## tetragonal SnGe₄Si(001) (P4₂/n)
r2SCAN+rVV10 results
surface formation energy: 0.96 J m-2

## orthorhombic HgBe₃Te₄(110) (Pmn2₁)
r2SCAN+rVV10 results
surface formation energy: 0.42 J m-2

## Hf6Sn3C4 (P-6m2)
r2SCAN meta-GGA results
ρ: 11.38 g/cm3
E_hull (compound itself excluded from the hull): 25 meV atom⁻¹
atomization energy per atom: 6.88 eV atom⁻¹
D(EF): 0.29 per eV per atom

## cubic YTc₂ (Fd3̄m)
r2SCAN meta-GGA results
formation energy per atom: -0.14 eV atom⁻¹

## Bi2Hf31Ti11O88 (P1)
r2SCAN meta-GGA results
formation energy per atom: -3.52 eV atom⁻¹

## Mo2O3 (R-3c), (0001) surface
r2SCAN+U results
surface formation energy: 1.52 J m-2

## CuAlTeS (Cc)
B3LYP results
formation energy per atom: -0.81 eV atom⁻¹

## monoclinic La₂TiVO₆ (P2₁/c)
r2SCAN meta-GGA results
bulk modulus B0: 172 GPa

## Y2Ge2O7 (P41212), neutral O vacancy, O-rich
r2SCAN meta-GGA results
formation energy E_f: 3.81 eV

## NiSnO3 (R-3)
r2SCAN+U+rVV10 results
ρ: 6.77 g/cm3
E_hull (compound itself excluded from the hull): 55 meV atom⁻¹

## monoclinic Pb₁₅NiS₃₂ (C2)
HSE06 hybrid DFT results
atomic volume: 23.8 Å^3/atom

## 6H-GaAs (P63mc), temperature: 1200
PET-MAD, by classical dynamics results
average coefficient of linear thermal expansion between 300 K and 1200 K from MD simulations using a universal machine-learning potential: 8.7 10⁻⁶/K

## triclinic LuBi₃O₆ (P1)
r2SCAN+U results
magnetic moment: 0.00 μ_B/atom

## BaAg2GeS4 (I222)
DD-r2SCANH with spin-orbit coupling results
calculated electronic band gap: 2.05 eV
measured: BaAg2GeS4 (tetragonal, I-42m): band gap = 2.12 eV

## CrMoO4 (P21/c)
r2SCAN+U results
bulk modulus B0: 230 GPa

## hexagonal Ac₂SbP(112̄8) (P6₃/mmc)
r2SCAN+rVV10 results
surface formation energy: 0.94 J m-2

## tetragonal Ir₂NbGa (P4/nmm)
r2SCAN meta-GGA results
atomic volume: 15.3 Å^3/atom

## tetragonal GeMo₂O₆(211) (P4₂/mnm)
r2SCAN meta-GGA results
surface formation energy: 1.48 J m-2

## tetragonal In₃GaN₄ (I4̄2m)
a calculation of effective masses (r2SCAN on HSE06+D3's structure, without spin-orbit coupling) results
smallest principal value of the conduction-band effective mass tensor: 0.06 mₑ
largest principal value of the conduction-band effective mass tensor: 0.06 mₑ
electron effective mass for density of states calculations: 0.05 mₑ
energy of the next band above the CBM at the same k-point, relative to the CBM: 3.04 eV
minimum energy separation to the next conduction band for states near the CBM: 2.96 eV
splitting between the spin-up and spin-down conduction band minima: 0.00 eV

## rhombohedral Rh₂ZnTe (R3̄m)
r2SCAN meta-GGA results
atomic volume: 16.7 Å^3/atom

## tetragonal Pd₂AuPb(111) (P4/mmm)
r2SCAN meta-GGA results
electron work function: 4.38 eV

## rhombohedral K₂Pt₈Zn(0001) (R3̄m)
r2SCAN meta-GGA results
surface formation energy: 0.86 J m-2

## monoclinic Sr₂₁Sm₂O₂₄ (P2/m)
r2SCAN meta-GGA results
bulk modulus B0: 93 GPa

## trigonal YGaI (P3̄m1)
r2SCAN+D4 results
bulk modulus B0: 30 GPa

## rhombohedral ScHfAsS₂ (R3̄m)
r2SCAN+D4 results
bulk modulus B0: 40 GPa

## B9C3N8 (R-3m)
r2SCAN meta-GGA results
ρ: 2.15 g/cm3
E_hull (compound itself excluded from the hull): 52 meV atom⁻¹
atomization energy per atom: 6.90 eV atom⁻¹

## orthorhombic SrCuSbS₃(110) (Pmn2₁), slab: large
the study of adsorption in HSE06+D4 (starting from r2SCAN+rVV10's structures) results
E_ads of CO (HSE06+D4): -0.76 eV

## triclinic CaNi₃₅Zn₄₄ (P1̄)
r2SCAN meta-GGA results
bulk modulus B0: 151 GPa

## NiPd2Al2Si (P212121), neutral Ni vacancy, Ni-rich
r2SCAN meta-GGA results
formation energy E_f: 1.37 eV

## Na2MgSbBr (P-3m1)
optB86b-vdW results
magnetic moment: 0.00 μ_B/atom

## tetragonal carbon dioxide (CO₂) (P4₂/mnm)
DD-RSH-CAM results
calculated electronic band gap: 12.12 eV

## trigonal Mg₁₃Cu₁₅Be₅ (P3m1)
DFT (PBEsol) results
atomic volume: 14.0 Å^3/atom